First-principles data

## willemite-II Si3N4 in I-43d, -1% biaxial strain in the (111) plane
GGA-PBE results
unit-cell edge length a: 6.454 Å
calculated density: 3.466 g/cm³
nearest-neighbor distance averaged over all atoms: 1.744 Å
min. Si–1NN distance: 1.742 Å
longest center-to-vertex distance in the Si coordination polyhedron: 1.752 Å
strain component in the direction normal to (111): 0.437 %
experiment: unstrained Si3N4 (hexagonal): density 3.2 g/cm³ (293 K)